extra Ga atom at an interstitial site near the amorphous Al2O3/amorphous InGaZn4O7 interface, 0.2 Å deep in a-Al2O3 from interface 1, 4 O bonded in charge state +3, 3 O + 2 Zn bonded in charge state +1 / HISS (remark: one site in one model; shallow levels aren't counted; includes a wider rearrangement of the stack; the defect moves or rebonds away from this site; its depth differs with its charge) / stable charge with the Fermi level at the VBM of amorphous InGaZn4O7 3 e / stable charge with the Fermi level at the CBM of amorphous InGaZn4O7 1 e